Task: estimate the hybrid DFT (HSE06) result for chromium-site tungsten in CrTi2MoN4 (P3m1, trigonal) (1 in 4).
Answer: density of states within about 0.4 eV of the Fermi energy 0.415 states/eV per atom

Q: What does DFT (r2SCAN) give for Sb substituting for Fe (6-fold site) in Fe3O4 (I41/amd) (1 in 12)?
A: The density of states within about 0.4 eV of the Fermi energy is 0.499 states/eV per atom, the spin polarisation near the Fermi level is -99.99 %, the total spin magnetic moment of the cell is 49 Bohr magnetons and the highest spin magnetic moment among all atomic sites is 3.910 Bohr magnetons.